DFT results

amorphous SiO2 surface at a coverage of 4.1 OH per nm², adsorbed product of the step O-H* + O-B(OH)2* → (O)2B(OH)* + H2O (earlier: BCl3 binds at O-H and loses Cl as HCl, then H2O replaces the grafted group's Cl with OH, releasing HCl (twice)), surface coverage 0.69 nm⁻²; r²SCAN on r²SCAN+rVV10 geometries (remark: one small patch, and a learned potential made the glass; the surface is metastable, as it has a lower form; the product may have lower forms); vacuum level with the adsorbate relative to that of the adsorbate-free surface: 0.22 eV
amorphous phase of In-Ga-Zn-O with 3:2:1 cation stoichiometry, In atom (bonded to 5 O; 2.62 Å from the defect) at interstitial H (charge +1; as a hydroxyl; nearest metals Zn at 2.3 Å, In at 2.4 Å, In at 2.6 Å, In at 2.7 Å and In at 3.5 Å); DFT-r2SCAN (remark: not checked against measurements; a learned potential made the glass; without the cell's charged background, about 0.2 eV higher per unit of positive charge; with the core hole its sign may differ); initial-state In 1s core-level binding energy shift relative to the In average in the defect-free film: 0.31 eV; ΔE_B(In 1s, initial state) with respect to the same site in the defect-free cell: 0.12 eV
gas-phase dissociation BBr3(NHMe2)⁻ (in loosely held pieces) → BBr3⁻ + HNMe2; ωB97M-V//ωB97X-D3(BJ) (remark: not checked against measurements); E_diss at 0 K: 1.07 eV
As on Ga's site with added H near the interface of Al2O3 on As-terminated In0.5Ga0.5As(001), interface 1 (Al2O3 on the upper As-terminated In0.5Ga0.5As(001) face), 2.3 Å into the In0.5Ga0.5As; HISS (remark: one site in one model; one charge is only metastable; the same calculation in HSE06 missed its lab check); +1/0 trap level above the In0.5Ga0.5As valence band edge: 1.19 eV; +1/-1 trap level above the In0.5Ga0.5As valence band edge: 0.94 eV